First-principles data

## Zr₁₀Sn₃Bi₃ [#189]
r2SCAN results
ρ_calc: 8.45 g cm⁻³

## LaRuZn₃ [#11]
r2SCAN results
ρ_calc: 8.08 g cm⁻³

## Co₇P₄ [#187]
r2SCAN results
ρ_calc: 7.46 g cm⁻³

## Ca₂(SO₄)₂·H₂O [#5]
r2SCAN results
ρ_calc: 2.75 g cm⁻³
expt.: density = 2.71 g/cm³ (bassanite, from X-ray cell)

## PdCr₃S₆ [#148]
r2SCAN results
remark: elastically unstable
ρ_calc: 4.28 g cm⁻³

## CoRh4 [R-3m]
r2SCAN results
ρ_calc: 11.8 g cm⁻³

## NaNb₆O₁₅F [#38]
r2SCAN results
ρ_calc: 4.70 g cm⁻³

## LaPt2GaAl [P4/nmm]
r2SCAN results
remark: elastically unstable
ρ_calc: 10.7 g cm⁻³

## TiNb₂Sn [#131]
r2SCAN results
ρ_calc: 7.92 g cm⁻³

## TaWO5 [C2/c]
r2SCAN+U results
ρ_calc: 8.67 g cm⁻³

## Mn₃Ni₉Ga₃Al [#221]
r2SCAN results
remark: elastically unstable
ρ_calc: 8.19 g cm⁻³

## SrSn₄Se₅ [#71]
r2SCAN+rVV10 results
ρ_calc: 5.73 g cm⁻³

## BaAu₂Al₂ [#139]
r2SCAN results
ρ_calc: 8.28 g cm⁻³

## PrGa₆ [#125]
r2SCAN results
ρ_calc: 6.68 g cm⁻³

## Sr₂Au₃In₄Ga [#115]
r2SCAN results
ρ_calc: 8.64 g cm⁻³

## La₄PdSn [#11]
r2SCAN results
ρ_calc: 7.04 g cm⁻³

## Ru [Fmm2]
r2SCAN results
ρ_calc: 12.3 g cm⁻³
expt.: Ru (hexagonal, P63/mmc): density = 12.3 g/cm³ (298 K)

## Fe₂AlO₄ [#119]
r2SCAN+U results
ρ_calc: 4.72 g cm⁻³

## Ta3VRu4 [Pmmm]
r2SCAN results
ρ_calc: 13.5 g cm⁻³

## FeHf₂F₁₁ [#72]
r2SCAN+U results
ρ_calc: 5.52 g cm⁻³

## MnCoZnGa [I-42m]
r2SCAN results
ρ_calc: 8.05 g cm⁻³

## Cs2LiFe(CN)6 [Fm-3m]
r2SCAN results
ρ_calc: 2.76 g cm⁻³

## CaLaGa₃O₇ [#35]
r2SCAN results
ρ_calc: 4.99 g cm⁻³

## chromium ditelluride [#64]
r2SCAN+rVV10 results
remark: elastically unstable
ρ_calc: 6.40 g cm⁻³